Computed values

LiNbO3-type magnesium titanium trioxide, -2% (0001) biaxial strain / r²SCAN+rVV10 / effective mass of electrons: 1.83 m_e
chromium diarsenide (No. 58), FM configuration / HSE / net magnetization: 0.7 μ_B/atom
PbCrF6 (R-3) / MS-B86bl / calculated E_gap: 0.0 eV
AgIn3As2S2 (P-4m2) / GGA-PBEsol / a-axis lattice constant: 4.204 angstrom / c lattice constant: 11.73 angstrom / mass density: 5.336 g cm⁻³ / mean distance to the closest neighbouring atom: 2.552 angstrom
HZn2PO5 (P-1) / PBEsol+D3 / reciprocal of the direction-averaged inverse hole effective mass: 2.977 m_e
Mg2N4SiSn (No. 121), at a pressure of 3 GPa / DD-r²SCANH / calculated minimum direct band gap: 3.957 eV
AlIn4Sb3As2 (R3m) / HSE / calculated E_gap: 0.0 eV
Ca8Ni3Pt (No. 6) / PET-OMat-S (machine-learned potential) / GH: 14.31 GPa / Hill-averaged Young's modulus: 36.11 GPa / Poisson's ratio (Voigt–Reuss–Hill average): 0.262 / longitudinal sound velocity vl (polycrystalline): 3.675 km/s / polycrystalline shear wave velocity: 2.087 km/s / Debye temperature derived from elastic moduli: 224.5 K
BiGeI6Tl (No. 149), in the CsGeBiI6 lattice / GGA-PBEsol / reciprocal of the direction-averaged inverse hole effective mass: 1.193 m_e
Al4InN2P3 (No. 160) / r²SCAN / E_form: -0.6 eV/atom
C7Ge8Si (No. 156), at a pressure of 2 GPa / LDA / mean density of states in a window of roughly ±0.4 eV centred on EF: 0.234 states/eV per atom
CoReS4 (No. 65) / PET-OMat-S (machine-learned potential) / E_form: -0.2 eV/atom
Mo2N2TiV (No. 38) / r²SCAN / mean density of states in a window of roughly ±0.2 eV centred on EF: 0.588 states/eV per atom
ordered MnSi0.5Ge0.5 (No. 4), -0.8% (001) biaxial strain / r²SCAN (remark: doubtful) / volume per atom: 12 Å³/atom
MgO3Sn2 (No. 31) / LDA / effective mass of electrons: 0.42 m_e
CdPb4S6Sn (No. 10) / GGA-PBEsol / mass density: 7.130 g cm⁻³ / mean distance to the closest neighbouring atom: 2.848 angstrom / a-axis lattice constant: 7.094 angstrom / unit-cell parameter b: 4.096 angstrom / c lattice constant: 10.04 angstrom / angle β between the conventional lattice vectors a and c: 90.11 °
C6H8Cl2N2Ni (No. 13) / HSE (remark: doubtful: it includes the strain energy of another functional's geometry) / E_form: -0.3 eV/atom
Ba3O5Sn (No. 215) / LDA (remark: doubtful: it includes the strain energy of another functional's geometry) / E_form: -2.5 eV/atom
AuKS2 (No. 63) / PBE0 / calculated E_gap: 2.7 eV
Ag2Cl6NaSc (No. 146) / optPBE-vdW (remark: doubtful) / volume per atom: 25 Å³/atom
HfO5PbSi (No. 15) / GGA-PBEsol / calculated E_gap: 3.4 eV
Al2GeMgN4 (No. 121) / HSE / calculated minimum direct band gap: 4.747 eV / GH: 110.1 GPa / Hill-averaged Young's modulus: 277.4 GPa / elastic stiffness constant C11: 284.2 GPa / elastic stiffness constant C12: 137.2 GPa / elastic stiffness constant C13: 158.6 GPa
Ga6As3Sb2Bi (C2/m) / SevenNet-0 (machine-learned potential) (remark: without LO-TO splitting) / highest optical phonon frequency at Γ: 145 1/cm
Ga2AlP3 (Cm), at 1 GPa / HSE06@PBE / calculated E_gap: 2.2 eV